OsO4 (C2/c): calculated and measured properties

Density: experiment: 4.91 g/cm³ (monoclinic) | calculated: r²SCAN+D3(BJ) 5.585 g/cm³; r²SCAN+rVV10 5.71 g/cm³; r2SCAN 5.23 g/cm³
Formation energy: experiment: -394.1 kJ/mol, or -0.8169 eV/atom (formation enthalpy); -94 kcal/mol, or -0.815 eV/atom (formation enthalpy, 298 K) | calculated: LDA -1.136 eV/atom; HSE06, corrected for spin-orbit coupling -0.796 eV/atom; PBEsol -0.986 eV/atom; HSEsol -0.77 eV/atom; PBE0 -0.806 eV/atom; r2SCAN -1.023 eV/atom; BEEF-vdW -1.054 eV/atom; r²SCAN+rVV10 -1.022 eV/atom; PBE+D3 -1.022 eV/atom; PET-OMat (a learned potential that was trained on PBE), at its own relaxed structure and not DFT's -0.972 eV/atom; r²SCANh -0.925 eV/atom; optB88-vdW -1.137 eV/atom; HSE06 -0.798 eV/atom; r²SCAN+D4 -1.034 eV/atom